Compound	Space group	Case	Theory	Remark	Work function [eV]
Hf2Ti2SnS10	-	As-on-S substitution (next to 1 Sn and 2 Ti) in a sheet, 1 in 30	r2SCAN+rVV10	doubtful	6.33
(10-10)-oriented U2Co3Si surface	P63/mmc, No. 194	4.4 Å film	DFT-PBEsol	doubtful	3.53
Ti2PdZn	I4/mmm	(100) surface, 7.7 Å film	mBEEF	-	3.97
(010)-oriented HfNbCoSi2 surface	C2/m, No. 12	7.6 Å film	DFT-PBEsol	-	4.48
RhNiCuGa	-	(110) film, about 8 Å thick	vdW-DF3-opt1	-	5.10
(100)-oriented V2Al3 surface	P4/m, No. 83	9.0 Å film	DFT-HSE06	-	3.84
LaGeI	P-3m1, No. 164	ultrathin sheet, 1 layer	HSEsol+SOC	doubtful	4.21
(0001)-oriented Rh3In4 surface	R-3m, No. 166	14.5 Å film	DFT-PBEsol	-	4.34
ordered MoSe0.5Te1.5	Pm, No. 6	ultrathin sheet, 3 layers	optB86b-vdW	doubtful	4.58
Rh3Ni	Pmmm	(110) surface, 6.5 Å film	DFT-r2SCAN	doubtful	5.02
(10-11)-oriented HfNi6Ge6 surface	P6/mmm, No. 191	11.4 Å film	vdW-DF-cx	-	4.65
Zn2Ga3Al3	Immm	(010) surface, 9.9 Å film	DFT-r2SCAN	-	4.48
(11-20)-oriented TiV3C2P2 surface	P3m1, No. 156	6.1 Å film	DFT-PBEsol	-	4.34
(100)-oriented W6Ag surface	C2/m, No. 12	9.4 Å film	optB88-vdW	-	3.78
(010)-oriented BaAs3 surface	P21/c, No. 14	3.9 Å film	DFT-PBEsol	-	3.92
K2Ni3Se4	Fddd	(010) surface, 7.8 Å film	DFT-r2SCAN	-	4.28
(001)-oriented Ti2W2C3 surface	C2/m, No. 12	5.1 Å film	DFT-HSE06	-	4.29
(001)-oriented NbRh surface	Pmma, No. 51	9.6 Å film	DFT-HSE06	-	4.43
(001)-oriented ScPd surface	Cmcm, No. 63	8.9 Å film	r2SCAN+D3(BJ)-ATM	-	3.85
(100)-oriented ScB4 surface	P4/mbm, No. 127	10.4 Å film	DFT-HSE06	-	4.18
(11-20)-oriented Y2CuAl3 surface	P3m1, No. 156	6.6 Å film	DFT-PBEsol	-	3.92
(100)-oriented RbCuFCl2 surface	I4/mcm, No. 140	7.3 Å film	DFT-PBEsol	-	6.27
(110)-oriented NiAu3 surface	P4/mmm, No. 123	4.1 Å film	DFT-r2SCAN	doubtful	5.24
(101)-oriented Nb4WSi3 surface	I4/mcm, No. 140	4.5 Å film	DFT-r2SCAN	-	4.19
(100)-oriented V3Co7 surface	C2/m, No. 12	18.6 Å film	DFT-r2SCAN	doubtful: the cells may be in different spin or electronic states, so their differences needn't come from the stated change	4.00
(11-20)-oriented Au2Sb surface	P63/mmc, No. 194	6.2 Å film	DFT-PBEsol	-	4.73
Ta2WMoC4	P3m1	(11-20) surface, 4.4 Å film	optB88-vdW	-	4.50
MnAu3	-	(0001)-oriented film, about 9 Å thick	DFT-HSE06	not the ground state	4.82
(10-10)-oriented RhCo2NiAl4 surface	R-3m, No. 166	3.5 Å film	DFT (LDA)	-	4.41
(100)-oriented Mo2RuNi surface	I4/mmm, No. 139	3.8 Å film	DFT-HSE06	doubtful	4.28
(110)-oriented TaMnCo2 surface	Fm-3m, No. 225	4.2 Å film	DFT-PBEsol	-	4.57
Pb5SnS6	C2/m	(010) surface, 18.7 Å film	DFT-PBEsol	-	3.99